Compound & System & Functional & Remark & Quadrupole coupling C_Q of ⁷¹Ga [MHz] \\
\hline
amorphous InGaZnO4 & Ga atom (bonded to 5 O; to 4 O without the defect; 2.48 Å from the defect) at interstitial H (charge -1; as a hydroxyl; nearest metals Zn at 2.3 Å, Ga at 2.5 Å, Zn at 2.8 Å, Ga at 2.9 Å and Ga at 3.2 Å) & LAK on r2SCAN geometries & such values missed their lab check; a learned potential made the glass; it may ionize in a larger cell; metals trap two of the electrons, and in HSE06 such forms are almost never as stable as charge +1; includes a lasting rearrangement of the glass & 30.0 \\